Task: estimate the rev-vdW-DF2//r²SCAN+rVV10 result for the reaction [CHO2]* + Ru(EtCp)2 → EtCp* + [CHO2]Ru(EtCp) (Ru(EtCp)2 = bis(ethylcyclopentadienyl)ruthenium) at a full inhibitor layer of HCOOH (bound by HCOOH + OH* → CHO2* + H2O; 4.1 per nm²), less one molecule per cell, on amorphous SiO2 with 4.1 OH per nm² (1.45 nm² cell) (remark: not checked against measurements; from a constrained structure, not a true saddle; one patch of a glass that a learned potential made; the constraint may raise the top; the slab has a lower form).
Answer: ΔE‡ relative to the separated reactants 2.67 eV and activation barrier from the adsorbed state 3.42 eV